1. O3 adsorbed on bare TaC(100), coverage 0.78 per nm², intact: r²SCAN+rVV10 (remark: at best metastable, as a reacted form is lower in r2SCAN+rVV10) closest bonding distance of adsorbate O to surface Ta 1.96 angstrom, largest Δr(O–O) upon adsorption 0.181 angstrom